| Formula | Space group | Case | experiment | Theory | Remark | Result |
|---|---|---|---|---|---|---|
| trigonal Ti3Cr3Al2C4 | P-3m1 | in the Ti3Ta3Al2C4 lattice | - | PBEsol | - | D(E) averaged from about 0.4 eV below to about 0.4 eV above E_F 0.702 states/eV per atom; spin polarization ratio near the Fermi energy 34.94 %; largest local spin magnetic moment μ_spin 1.149 μB |
| HfWCN | R3m | - | - | r2SCAN | - | cell volume per atom 11.1 Å³ per atom |
| wurtzite boron phosphide | P63mc | - | BP (F-43m): Poisson's ratio 0.19, Knoop hardness 3600 kgf/mm², Debye temperature 985 K | PET-OMAD-S (machine-learned potential) | - | stiffness matrix element C44 117.6 GPa; ν_H 0.170; H_V (empirical estimate) 20.77 GPa; polycrystalline P-wave velocity 10.73 km/s; v_t (polycrystal) 6.769 km/s; θ_D from elastic constants 981.0 K |
| rocksalt barium telluride | - | - | - | HSE06@PBE | - | computed band-gap energy 2.27 eV |
| trigonal Sn2CdSeTe2 | P3m1 | - | - | PBEsol | doubtful | D(E) averaged from about 0.2 eV below to about 0.2 eV above E_F 0.090 states/eV per atom |
| Cd2ZnCl6 | C2/m | -0.8% biaxial strain in the (010) plane | - | PET-MAD-S 1.6+D3(BJ) (machine-learned potential) | - | cell volume per atom 23.2 Å³ per atom |
| cubic Laves phase SrPd2 | Fd-3m | - | - | PET-MAD-S 1.6 (machine-learned potential) | - | polycrystalline P-wave velocity 3.970 km/s; v_t (polycrystal) 1.885 km/s; θ_D from elastic constants 231.8 K |
| trigonal BaCa2Bi2 | P-3m1 | - | - | LAK | - | cell volume per atom 42.9 Å³ per atom |